DFT results

crystal	symmetry	case	method	remark	result
WN	No. 221	V_W–S complex, S at W vacancy, 3 W and 3 N neighbours, host N displaced off lattice sites, vacancy formation included, S from H2S releasing H2, elemental W reference	PBEsol on rescaled r²SCAN geometries	not checked against measurements	solution energy (without zero-point energy) 3.85 eV; solution energy (with zero-point energy from r2SCAN) 3.79 eV
Ta2C	No. 164	Zn incorporated on the Ta sublattice	optB86b-vdW on r²SCAN geometries	not checked against measurements	solution energy (against bulk Zn and bulk Ta) 3.01 eV
TiSi2	No. 63	Os interstitial	DFT-r2SCAN	not checked against measurements	solution energy (against bulk Os) 1.48 eV
isolated Ge atom dissolved interstitially in an amorphous Si-rich SiN:H dielectric (H atomic fraction 13%)	-	defect charge +4, EF at mid-gap, mean over cells (lowest-energy site in each)	r²SCAN+rVV10 on r²SCAN geometries	not checked against measurements; the glass is a bond-switching model	solution energy (against bulk Ge) 7.27 eV; solution energy (against a free Ge atom) 3.21 eV
Ni2Si	No. 62	Ta incorporated on the Ni sublattice, energetically preferred site among the inequivalent ones	DFT-r2SCAN	not checked against measurements	solution energy (against bulk Ta and bulk Ni) 1.17 eV
added Mg atom in a-Zr41Si11N48	-	initial guess: largest voids, structure relaxed, mean across sites	RPBE on r²SCAN geometries	not checked against measurements; a learned potential made the glass; the glass settled further at some sites	solution energy (against bulk Mg) 0.35 eV
ZrSiO4 in the amorphous state	-	one N2 molecule, lowest-energy site in one cell, centered 2.61 Å from the nearest atom of the pristine glass, shortest contact N–O 2.65 Å	r²SCAN+rVV10	not checked against measurements; a learned potential made the glass	solution energy (from the free gas, negative if bound) -0.19 eV; zero-point correction to the solution energy 0.04 eV
Ni2Al3	P-3m1	Ta on Al's site, the lowest of the inequivalent sites	optB86b-vdW on r²SCAN geometries	not checked against measurements	solution energy (against bulk Ta and bulk Al) 1.61 eV
MoSi2	No. 139	Hf incorporated on the Mo sublattice	optB86b-vdW on r²SCAN geometries	not checked against measurements; may not be converged with the cell's size	solution energy (against bulk Hf and bulk Mo) 0.99 eV
NbAl3	No. 139	Mn incorporated on the Al sublattice, energetically preferred site among the inequivalent ones	RPBE on r²SCAN geometries	not checked against measurements	solution energy (against bulk Mn and bulk Al) 0.83 eV
added Tl atom in a-Al2O3	-	defect charge +3, EF at mid-gap, mean over cells (lowest-energy site in each)	DFT-r2SCAN	not checked against measurements; a learned potential made the glass	solution energy (against bulk Tl) 5.03 eV; solution energy (against a free Tl atom) 2.95 eV
RhAl	No. 221	V_Rh–Br complex, 8 Al and 6 Rh around Br, counting Rh vacancy formation relative to pure Rh, Br supplied by HBr with loss of H2	DFT-r2SCAN	not checked against measurements	solution energy (without zero-point energy) 6.74 eV; solution energy (with zero-point energy) 6.73 eV